crystal, space group, case, functional, result
VTa2NbC4, Pmmm, -, SG4, N(E) within ~0.2 eV of E_F 0.404 states/eV per atom
rhombohedral In3Te4, "R-3m, No. 166", +0.5% biaxial strain in the (0001) plane, DFT-LDA, N(E) within ~0.2 eV of E_F 0.251 states/eV per atom; strain energy 0.396 meV per atom; average in-plane stress (σ_xx + σ_yy)/2 (tensile > 0) 0.363 GPa
tetragonal AuV4, "I4/m, No. 87", on the lattice of Ta4Au, DFT (r2SCAN), N(E) within ~0.2 eV of E_F 1.218 states/eV per atom
orthorhombic Hf3BN2, "Immm, No. 71", -, HSE03, N(E) within ~0.2 eV of E_F 0.191 states/eV per atom